First-principles data

When As2Te3(201) on top of cubic CdSe(110) is calculated with r²SCAN+rVV10, the ideal work of separation (W_sep) is 0.255 J/m², the shortest film–substrate distance is 3.00 Å and the potential step due to the interface dipole is -0.488 eV.